## AlCo3Mn2 (100) (Cmmm), 7.9 Å thick film
DFT (PBEsol) results
vacuum work function: 4.8 eV

## V5Mo (C2/m), (110) surface, 11.0 Å film
HSE06 hybrid DFT results
vacuum work function: 3.9 eV

## TaPtSe3Te (Cm), sheet, 1 layer
r2SCAN+SOC results
remark: doubtful
vacuum work function: 4.3 eV

## InAg2 (010) (Pnma), 8.4 Å thick film
rev-vdW-DF2 results
vacuum work function: 4.4 eV

## ZnNiBe6 (11-20) (R-3m), 9.2 Å thick film
r2SCAN+rVV10 results
vacuum work function: 5.1 eV

## VTiC (110) (I4_1md), 4.3 Å thick film
mBEEF results
vacuum work function: 4.1 eV

## AlGa2Sr2 (010) (C2/m), 9.2 Å thick film
r2SCAN meta-GGA results
vacuum work function: 3.1 eV

## Ga2PtBa (11-20) (R-3m), 8.6 Å thick film
DFT (PBEsol) results
vacuum work function: 3.3 eV